## 3C-SiC
r2SCAN results
theoretical density: 3.22 g/cm³
decomposition energy (negative if stable): -299 meV per atom
energy of cohesion: 6.44 eV per atom
measured: density = 3.2 g/cm³ (β, powder), cohesive energy = 6.15 eV per atom (zincblende)